First-principles data

compound, symmetry, system, theory, remark, result
the reaction CoCp2(g) + 2 SiH3CH3(g) → CoSi2(s) + 6 C2H2(g) + 5 H2(g), -, -, rev-vdW-DF2, "this method missed its lab check, putting depositions too far uphill", electronic reaction energy 12.37 eV; reaction free energy with each gas at 1 bar (200 °C) 6.13 eV; reaction free energy with each gas at 1 bar (300 °C) 5.03 eV; reaction free energy with each gas at 1 bar (400 °C) 3.90 eV
AlAs (F-43m) with Zn on 3.12% of the Al sites (6.8×10²⁰ cm⁻³), -, "periodic array of neutral dopants, at the undoped r2SCAN lattice", DFT (r2SCAN), the same calculation in HSE06 missed its lab check, change from spin-orbit coupling in the optical effective mass (undoped host with as many holes in rigid bands) 25 %
HfN, Fm-3m, "free-standing wire, 1.05 nm across and running along [110],, wire stoichiometry Hf12N12, 24 atoms in the 1D unit cell, temperature 300 K, axial current flow", RPBE on rescaled r2SCAN geometries, not checked against measurements, ballistic conductance (Fermi level shifted by -0.2 eV) 4.88 G₀; ballistic conductance (Fermi level shifted by -0.1 eV) 4.91 G₀; ballistic conductance (Fermi level shifted by +0.1 eV) 4.72 G₀; ballistic conductance (Fermi level shifted by +0.2 eV) 4.75 G₀
"O-vacancy complex with 2 N in place of 2 neighboring O, near the interface between amorphous HfO2 and the amorphous In3GaZn2O8 beneath it", -, distance from interface 1 into the amorphous HfO2: 0.1 Å, hybrid DFT (HSE06), one site in one model; the glass itself may hold the carrier; involves a charge at which two N have bonded as N2 or its anion; the defect moves or rebonds away from this site; this method missed its lab check, transition level above valence band of amorphous In3GaZn2O8 (+6/+5) 1.47 eV; transition level above valence band of amorphous In3GaZn2O8 (+5/+3) 1.51 eV